Simulation summary

Q: What does r2SCAN meta-GGA give for a neutral P vacancy (next to 1 Ga and 3 In) in In3GaP3As [Amm2] (32-atom cell)?
A: The mean outward displacement of first-shell atoms from the defect site is -0.143 Å and the maximum host-atom displacement Δr_max is 0.636 Å.